First-principles data

* CrRu2Pb (R-3m): optB86b-vdW total magnetic moment per atom 0.00 μB/atom
* CdSiPBi (I212121), under uniaxial strain of +2.4% in the [010] direction: CAM-B3LYP cell volume per atom 27.0 Å³ per atom
* ordered Cs0.25Rb0.75I2 (Cm): PBEsol cell length a 20.91 Å, b lattice parameter 6.823 Å, lattice parameter c 9.536 Å, ρ_calc 3.853 g/cc, average nearest-neighbor distance ⟨dNN⟩ 3.265 Å, conventional unit cell angle β 117.1 deg
* Al3PAs2 (I-4m2): PET-OMat-S+D3(BJ) (machine-learned potential) incompressibility 78 GPa